Calculations on a neutral hydrogen interstitial defect in Hf₃PdNiAuAl₃ in P3 (supercell of 27 atoms) with r2SCAN yield a maximum host-atom displacement Δr_max of 0.100 angstrom.